Ni₂YSi₂ (No. 129) / HSE / heat of formation: -0.9 eV/atom
CdAgRbSe₂ (No. 119) / DFT-LDA / CBM effective mass: 0.10 mₑ
Cu2Al (Pnma) / GGA-PBEsol / unit cell dimension a: 5.139 Å / length of lattice vector b: 3.733 Å / unit cell dimension c: 7.699 Å / crystal density: 6.928 g cm⁻³ / mean NN distance: 2.541 Å / Al–neighbour distance averaged over the 12 closest atoms: 2.601 Å
NdCd (Pm-3m) / GGA-PBEsol / heat of formation: -0.3 eV/atom
InSb₂ (No. 191) / TPSS / mean density of states in a window of roughly ±0.4 eV centred on E_F: 0.524 states/eV per atom
Nb₂B₃ (No. 63) / PET-OMat-S (machine-learned potential) / volume per atom: 10 Å3/atom
Bi₂Zn₂Cd (No. 164) / r²SCAN / heat of formation: 0.1 eV/atom
Sr3Ca3Sn2O (P3m1), 1 + 1 superlattice / GGA-PBEsol (remark: doubtful: the average over energy may be far from the value at the Fermi level itself, and can even change the other way) / mean density of states in a window of roughly ±0.4 eV centred on E_F: 0.321 states/eV per atom
B2 WTa / r2SCAN+SOC / optical reflectance for 589 nm light: 47.90 % / optical constant n at 589 nm: 2.703 / extinction coefficient k at 589 nm: 2.653 / optical constant n at 193 nm: 1.920 / extinction coefficient k at 193 nm: 3.702
CuPdTe₂Se₂ (No. 3), 2:2 superlattice / SevenNet-0 (machine-learned potential) / volume per atom: 23 Å3/atom
Ti2Rh (I4/mmm) / PBEsol+DMFT / largest persistent d-electron local moment in the paramagnet: 0.095 Bohr magnetons / largest instantaneous d-electron local moment: 1.624 Bohr magnetons / mass enhancement m*/m: 1.149
Co2GaGe (Fm-3m) / DFT-LDA / magnetic moment per atom: 0.3 μB/atom